Computed values

When the (101) Rb2TeCl6 surface (space group I4/m) (11.8 Å film) is calculated with PET-MAD-S 1.6+D3(BJ) (machine-learned potential), the surface energy is 0.16 J/m2.